Computed values

| compound | space group | functional | electron mass (in the ab plane) [m_e] |
|---|---|---|---|
| Cs₂Pb(NO₃)₂Cl₂ | I4₁/amd, #141 | r2SCAN | 2.3 |